According to PET-OMAD-S (machine-learned potential), In3Ga3As2P4 (Pmm2) has a θD from the mean sound velocity of 301.8 K. According to r2SCAN, GeSi9C2 (Pmm2) (+1.6% uniaxial strain along [100]) has a maximum distance from C to its first-shell neighbors of 2.079 Å and a mean strain normal to the load axis of -0.381 %. At the r2SCAN level, Zr3Pd4Bi2As2 (I-42m, No. 121) shows a calculated E_gap of 0.40 eV. According to PBEsol, Sr2Rh3Sn (R-3m, No. 166) has a stiffness matrix element C33 of 193.2 GPa, a stiffness matrix element C44 of 36.82 GPa, a free-carrier plasma energy averaged over all directions of 3.779 eV, a ħω_p,ab of 3.377 eV, a free-carrier plasma energy in the c direction of 4.475 eV and a ρ × λ (directional average) of 15.93 10⁻¹⁶ Ω m². At the HSE06 level, Zn2C3 (C2/m, No. 12) shows a calculated direct gap Eg,dir of 1.847 eV and a directionally averaged hole effective mass (harmonic mean) of 0.489 mₑ. According to LDA, Pb5S2Se3 (R3m) has a calculated direct gap Eg,dir of 0.868 eV. At the r2SCAN level, ScGe2NbO8 (I-4m2) shows a formation energy of -2.51 eV per atom. At the PBEsol level, Ni3Sb (Pm-3m, No. 221) shows a bulk resistivity at room temperature of 27.7 uOhm cm. At the HSE06 level, TiPtSSe3 (P3m1, No. 156) (remark: doubtful: it includes the strain energy of another functional's geometry) shows a formation energy of -0.86 eV per atom. At the PBEsol level, Zn5Pb (R32, No. 155) (on the lattice of Ni5Pb) shows an average nearest-neighbor distance ⟨dNN⟩ of 2.487 Å and a mean Zn-site bond distance (CN = 12) of 2.587 Å. According to AM05, SrAuAs (P-6m2, No. 187) (on the lattice of SrAuP) has a frequency of the lowest Γ-point optical mode (negative values denote imaginary frequencies) of 25.06 1/cm. According to PET-OMat-S (machine-learned potential), TbY2Si6 (R-3m, No. 166) (remark: not the ground state; without LO-TO splitting) has a top zone-centre optical mode of 400 1/cm. At the PBEsol level, InGa2PAs2 (Cm) (remark: without LO-TO splitting) shows a top zone-centre optical mode of 347 1/cm. At the BLYP+D3 level, BiInTe3 (P21/m, No. 11) shows a formation energy of -0.31 eV per atom. At the SOGGA level, In3Ga2AsSb4 (R3m) (-0.75% uniaxial strain along [0001]) shows a volume of 30.4 A^3/atom. According to MACE-MPA-0 (machine-learned potential), Sc3Bi2AgSe8 (R3m, No. 160) has a formation energy of -1.04 eV per atom. At the HSE06 level, B2 TiCo (+6.75% shear strain between [001] and [110]) shows a density of states within about 0.2 eV of the Fermi energy of 0.311 states/eV per atom, a spin polarisation in the vicinity of the Fermi level of 57.82 % and a maximum atom-resolved spin moment of 1.674 μ_B. According to GFN1-xTB (tight binding), Ga2Al2As3Bi (Cmm2, No. 35) has a bulk modulus B of 49 GPa. At the PET-OMat-S (machine-learned potential) level, YZn3Co2 (Cmmm, No. 65) shows a volume of 15.6 A^3/atom. At the SCAN+rVV10 level, H4NI (P4/nmm, No. 129) shows a volume of 13.1 A^3/atom. According to PBEsol, Ag2TiSe3 (Imm2, No. 44) has a volume of 24.9 A^3/atom. At the TASK level, NaSe (P63/mmc, No. 194) (on the lattice of NaS) shows a density of states within about 0.4 eV of the Fermi energy of 0.356 states/eV per atom. At the PBEsol level, SrMg2ZnGa (I4mm, No. 107) shows a free-carrier plasma energy averaged over all directions of 5.659 eV, a ħω_p,ab of 5.330 eV, a free-carrier plasma energy in the c direction of 6.264 eV, a ρ × λ (directional average) of 10.49 10⁻¹⁶ Ω m², a basal-plane resistivity scaling figure of merit (ρ0λ) of 10.46 10⁻¹⁶ Ω m² and a product of resistivity and electron mean free path along the c direction of 10.54 10⁻¹⁶ Ω m². According to PBEsol, TlLiZn3O4 (Cm, No. 8) (remark: without LO-TO splitting) has a top zone-centre optical mode of 605 1/cm. At the PET-MAD-S 1.6+D3(BJ) (machine-learned potential) level, O1-NiO2 (P-3m1, No. 164) shows a frequency of the lowest Γ-point optical mode (negative values denote imaginary frequencies) of 527.9 1/cm. At the HSE06 level, ordered Cd0.25Hg0.25Zn0.5Se0.75Te0.25 (P1, No. 1) shows an average distance between Hg and its 4 nearest neighbours of 2.715 Å. At the PBEsol level, IrRh3 (P-6m2, No. 187) shows a formation energy of 0.04 eV per atom. At the HISS level, ordered Fe3Sn0.5Si0.5 (P4/mmm, No. 123) shows a maximum atom-resolved spin moment of 3.153 μ_B. At the SOGGA level, Au2CuPd2Sn (R3m) (remark: doubtful: it includes the strain energy of another functional's geometry) shows a formation energy of -0.11 eV per atom. According to HSE06+BSE, BaSnF6 (R-3m, No. 166) has an exciton binding energy (lowest direct state) of 2.122 eV, a lowest bright exciton energy of 6.104 eV and an index of refraction n at a wavelength of 589 nm accounting for electron-hole attraction of 1.587. According to HSE06, Sr2Mg2ZnAg3Si4 (Cm, No. 8) (remark: doubtful: it includes the strain energy of another functional's geometry) has a formation energy of -0.18 eV per atom. According to PBEsol, MnFeCoSi (F-43m) has a bulk modulus B of 257 GPa.